DFT results

We ran r2SCAN+rVV10 on bismuth telluride (Bi2Te3) (space group P-3m1) and found that its net magnetic moment is 0.00 μB/atom.
When RbCdAs (space group P4/nmm) is calculated with r2SCAN+rVV10, the theoretical Kane energy of the transition across the least direct gap is 4.64 eV and the theoretical height of the onset of absorption above the band gap is 0.14 eV.